Computed values

Q: What does DFT (LDA) give for HfTi3Si8 (C222)?
A: The mean density of states in a window of roughly ±0.4 eV centred on E_F is 0.338 states/eV per atom.

Task: estimate the HSE06@PBE result for hexagonal Sr3BAsO3 (#194) (cell parameters taken from Ba3BAsO3).
Answer: calculated lowest direct band-gap energy E_dir 1.954 eV

Task: estimate the DFT (PBE) result for Ta2GaC MAX phase (#194) (uniaxial [0001] strain of +0.5%).
Answer: mean transverse strain ε_trans -0.172 %

Task: estimate the DFT (PBEsol) result for cubic MnTe (manganese monotelluride) (#225).
Answer: bulk elastic modulus 54 GPa
As measured, MnTe (P63/mmc) has a bulk modulus of 54 GPa.

Q: What does GW (G₀W₀@PBE) give for rutile tin(IV) oxide (#136) ([001], [100] shear strain component = +2.4%)?
A: The calculated lowest direct band-gap energy E_dir is 2.270 eV.
When SnO2 (P42/mnm) is measured, the band gap is 3.5 eV (n-type electrode).

Task: estimate the rSCAN result for orthorhombic Mn3Co4Ni (#38).
Answer: mean density of states in a window of roughly ±0.2 eV centred on E_F 1.587 states/eV per atom

Task: estimate the PET-OMAD-S (machine-learned potential) result for 2H-SiC (P63mc) (+3% biaxial strain in the (0001) plane).
Answer: total energy per atom referenced to zero strain 32.77 meV per atom and average in-plane stress (tensile positive) 15.83 GPa

Task: estimate the DFT (PBE) result for monoclinic Pt3NiGeSi3 (#6).
Answer: mean density of states in a window of roughly ±0.2 eV centred on E_F 0.275 states/eV per atom